{"compound": "CuI", "system": "V_{I}^{×} in a sheet, 36-atom cell, I-rich", "method": "optPBE-vdW", "remark": "doubtful: it includes the strain energy of another functional's geometry", "formation energy E_f [eV]": 2.36}
{"compound": "CaCoMnGe2", "space_group": "I-4m2", "system": "Ge_{Mn}^{×}, 25-atom cell, from the pure elements", "method": "r2SCAN meta-GGA", "remark": "doubtful: the run may have ended in a false, metastable or unconverged electronic or spin state", "formation energy E_f [eV]": 1.00}
{"compound": "WMo3Se6Te2", "space_group": "Imm2", "system": "W_{Te}^{×}, 24-atom cell, from the pure elements", "method": "r2SCAN meta-GGA", "remark": "doubtful: it includes the strain energy of another functional's geometry", "formation energy E_f [eV]": 4.87}
{"compound": "BaScAsO5", "space_group": "C2/c", "system": "Ba_{i}^{×}, 32-atom cell, from the pure elements", "method": "vdW-DF", "remark": "doubtful: it includes the strain energy of another functional's geometry", "formation energy E_f [eV]": 0.64}